Computed values

| compound | space group | theory | resistivity times mean free path along worst axis [×10⁻¹⁶ Ω m²] |
|---|---|---|---|
| Cu2DyGe2 | I4/mmm | r2SCAN meta-GGA | 18.5 |
| AuCoSe2 | P21/m | r2SCAN meta-GGA | 827 |
| ZnIr6Rh5 | Immm | r2SCAN meta-GGA | 12.1 |
| Ga4IrRh3La2 | P-4m2 | r2SCAN meta-GGA | 31.7 |
| In3Sn2GeTe6 | C2/m | r2SCAN+rVV10 | 21.1 |
| Cu4TlSe3 | P4/mmm | r2SCAN meta-GGA | 121 |
| Sr4ZnGa3 | Imm2 | r2SCAN meta-GGA | 41.9 |
| Ce2BaSe3 | P-3m1 | r2SCAN+rVV10 | 37.4 |
| Y2Pd3Ag2 | C2/m | r2SCAN meta-GGA | 24.0 |
| Ti8PdZn3 | P4/mmm | r2SCAN meta-GGA | 33.7 |
| La6Ge2PSe3 | C2/m | r2SCAN+rVV10 | 48.9 |
| BaPdSn3 | I4mm | r2SCAN meta-GGA | 25.6 |